First-principles data

LAK on r2SCAN geometries predicts that an In atom (bonded to 5 O at 2.04 to 2.21 Å) in amorphous In-Ga-Zn oxide (In:Ga:Zn = 3:1:2) (defect-free, quenched sample 3) (remark: such values missed their lab check, which had only other elements; a learned potential made the glass; the sign means little, as η is near 1) has a C_Q(¹¹⁵In) of -279 MHz.
HSE06 on r2SCAN geometries predicts that an In atom (bonded to 5 O; 3.73 Å from the defect) at an O vacancy holding one H (charge +1; as H on metal; the missing O was bonded to 3 In and 1 Ga; nearest metals In at 2.0 Å, In at 2.2 Å, In at 2.3 Å, Ga at 2.9 Å and In at 3.7 Å) in non-crystalline In-Ga oxide of metal composition In:Ga = 3:1 (remark: such values missed their lab check, which had only other elements; a learned potential made the glass) has a C_Q(¹¹⁵In) of 340 MHz.
LAK on r2SCAN geometries gives an In atom (bonded to 6 O; 3.29 Å from the defect) at an O vacancy holding one H (charge -1; as H on metal; the missing O was bonded to 3 In and 1 Ga; nearest metals In at 1.6 Å, In at 1.7 Å, In at 2.5 Å, In at 3.3 Å and In at 3.4 Å) in amorphous multicomponent oxide with In, Ga and Zn cations in a mole ratio of 4:1:1 (remark: such values missed their lab check, which had only other elements; a learned potential made the glass; it may ionize in a larger cell; metals trap two of the electrons, and in HSE06 such forms are almost never as stable as charge +1) a C_Q(¹¹⁵In) of -231 MHz.
HSE06 on r2SCAN geometries gives an In atom (bonded to 6 O; 3.26 Å from the defect) at interstitial H (charge -1; as H on metal; nearest metals Zn at 1.7 Å, In at 1.8 Å, In at 3.1 Å, Zn at 3.1 Å and In at 3.3 Å) in amorphous In-Zn oxide (In:Zn = 1:1) (remark: such values missed their lab check, which had only other elements; a learned potential made the glass; usually not the lowest form at this charge; includes a lasting rearrangement of the glass) a C_Q(¹¹⁵In) of -191 MHz.
LAK on r2SCAN geometries gives an In atom (bonded to 5 O at 2.09 to 2.16 Å) in amorphous InGaZnO4 of low density (4.75 g/cm³) (defect-free, quenched sample 6) (remark: such values missed their lab check, which had only other elements; a learned potential made the glass) a C_Q(¹¹⁵In) of 199 MHz.
LAK on r2SCAN geometries gives an In atom (bonded to 6 O; 2.59 Å from the defect) at an O vacancy (charge +2; the missing O was bonded to 3 In and 1 Zn; nearest metals In at 2.0 Å, In at 2.2 Å, In at 2.6 Å, Zn at 2.8 Å and Zn at 2.9 Å) in amorphous In-Zn oxide (In:Zn = 1:3) (remark: such values missed their lab check, which had only other elements; a learned potential made the glass; includes a lasting rearrangement of the glass; the sign means little, as η is near 1) a C_Q(¹¹⁵In) of 132 MHz.
r2SCAN predicts that an In atom (bonded to 5 O; to 6 O without the defect; 3.94 Å from the defect) at an O vacancy holding one H (charge -1; as H on metal; the missing O was bonded to 1 In, 2 Ga and 1 Zn; nearest metals Zn at 1.8 Å, In at 2.2 Å, Ga at 2.4 Å, Ga at 3.1 Å and Zn at 3.4 Å) in amorphous multicomponent oxide with In, Ga and Zn cations in a mole ratio of 1:2:1 (remark: such values missed their lab check, which had only other elements; a learned potential made the glass; it may ionize in a larger cell; metals trap two of the electrons, and in HSE06 such forms are almost never as stable as charge +1; the sign means little, as η is near 1) has a C_Q(¹¹⁵In) of -239 MHz and an EFG tensor asymmetry of 0.99.
r2SCAN gives an In atom (bonded to 6 O; 4.00 Å from the defect) at interstitial H (charge -1; as a hydroxyl; nearest metals Zn at 2.4 Å, Zn at 2.5 Å, In at 2.8 Å, In at 2.9 Å and In at 2.9 Å) in amorphous multicomponent oxide with In, Ga and Zn cations in a mole ratio of 2:2:1 (remark: such values missed their lab check, which had only other elements; a learned potential made the glass; metals trap two of the electrons, and in HSE06 such forms are almost never as stable as charge +1; includes a lasting rearrangement of the glass) a C_Q(¹¹⁵In) of -241 MHz and an EFG tensor asymmetry of 0.79.
LAK on r2SCAN geometries gives an In atom (bonded to 6 O; 3.75 Å from the defect) at an O vacancy holding two H (charge +2; as one H on metal and a hydroxyl; the missing O was bonded to 2 In, 1 Ga and 1 Zn; nearest metals In at 2.1 Å, Zn at 2.2 Å, In at 2.2 Å, Ga at 2.4 Å and Ga at 3.7 Å) in amorphous multicomponent oxide with In, Ga and Zn cations in a mole ratio of 10:1:1 (remark: such values missed their lab check, which had only other elements; a learned potential made the glass) a C_Q(¹¹⁵In) of 236 MHz.
LAK on r2SCAN geometries gives an In atom (bonded to 6 O; 3.99 Å from the defect) at an O vacancy holding one H (charge +1; as H on metal; the missing O was bonded to 4 In; nearest metals In at 2.0 Å, In at 2.5 Å, In at 2.6 Å, In at 3.0 Å and In at 3.7 Å) in amorphous In2O3 (remark: such values missed their lab check, which had only other elements; a learned potential made the glass) a C_Q(¹¹⁵In) of -212 MHz.
LAK on r2SCAN geometries gives an In atom (bonded to 6 O; 3.69 Å from the defect) at an O vacancy (charge +2; the missing O was bonded to 1 In, 1 Ga and 1 Zn; nearest metals Zn at 2.0 Å, Ga at 2.5 Å, In at 2.5 Å, Zn at 3.2 Å and Ga at 3.6 Å) in amorphous multicomponent oxide with In, Ga and Zn cations in a mole ratio of 4:2:3 (remark: such values missed their lab check, which had only other elements; a learned potential made the glass) a C_Q(¹¹⁵In) of 219 MHz.
LAK on r2SCAN geometries gives an In atom (bonded to 5 O; to 6 O without the defect; 2.28 Å from the defect) at an O vacancy (charge 0; the missing O was bonded to 3 In and 1 Ga; nearest metals Ga at 1.4 Å, In at 1.8 Å, In at 2.3 Å, In at 2.9 Å and Ga at 3.7 Å) in amorphous multicomponent oxide with In, Ga and Zn cations in a mole ratio of 3:2:1 (remark: such values missed their lab check, which had only other elements; a learned potential made the glass; the structure isn't a minimum in HSE06) a C_Q(¹¹⁵In) of -211 MHz.
r2SCAN with semicore states gives an In atom (bonded to 6 O at 2.12 to 2.35 Å) in amorphous multicomponent oxide with In, Ga and Zn cations in a mole ratio of 2:1:3 (melt-quench model no. 1, without defects) (remark: such values missed their lab check, which had only other elements; a learned potential made the glass) a C_Q(¹¹⁵In) of 256 MHz.
r2SCAN gives an In atom (bonded to 5 O; 3.79 Å from the defect) at an O vacancy holding one H (charge +1; as H on metal; the missing O was bonded to 2 Ga and 1 Zn; nearest metals Ga at 1.8 Å, Zn at 1.9 Å, Ga at 2.6 Å, Ga at 2.7 Å and Ga at 3.7 Å) in amorphous multicomponent oxide with In, Ga and Zn cations in a mole ratio of 2:1:1 (remark: such values missed their lab check, which had only other elements; a learned potential made the glass) a C_Q(¹¹⁵In) of -360 MHz and an EFG tensor asymmetry of 0.52.
r2SCAN with semicore states predicts that an In atom (bonded to 6 O at 2.09 to 2.31 Å) in amorphous multicomponent oxide with In, Ga and Zn cations in a mole ratio of 3:1:1 (melt-quench model no. 3, without defects) (remark: such values missed their lab check, which had only other elements; a learned potential made the glass) has a C_Q(¹¹⁵In) of 87 MHz.
LAK on r2SCAN geometries gives an In atom (bonded to 5 O; 3.60 Å from the defect) at an O vacancy holding two H (charge 0; as two H on metals; the missing O was bonded to 4 In; nearest metals In at 2.1 Å, In at 2.2 Å, In at 2.7 Å, In at 3.0 Å and In at 3.5 Å) in non-crystalline In-Zn oxide of metal composition In:Zn = 2:1 (remark: such values missed their lab check, which had only other elements; a learned potential made the glass; the structure isn't a minimum in HSE06) a C_Q(¹¹⁵In) of 356 MHz.